## Mn2Fe5In [I4/mmm]
GGA-PBEsol results
net spin moment: 1.5 μB per atom

## In2B2N3As [P3m1]
OFR2 results
remark: doubtful: it includes the strain energy of another functional's geometry
E_form: 0.0 eV/atom

## Ga₂S₂Te [I4₁md]
HSE06+BSE results
binding energy of the lowest Q = 0 exciton: 0.374 eV
n(589 nm) with excitonic effects: 2.739

## MgMnMo2O8 [P2], -0.5% biaxial strain in the (010) plane
GGA-PBEsol results
volume per atom: 11 Å3/atom

## Sn₅Al₆ [R-3c]
r²SCAN results
E_form: 0.2 eV/atom

## NiCo₂Mo [P4/mmm]
RPA@PBEsol results
remark: doubtful: it includes the strain energy of another functional's geometry
E_form: 0.1 eV/atom

## tantalum arsenide [Fm-3m]
GGA-PBEsol results
volume per atom: 18 Å3/atom

## In2ScBN4 [R3m]
HSE results
theoretical direct band gap: 1.779 eV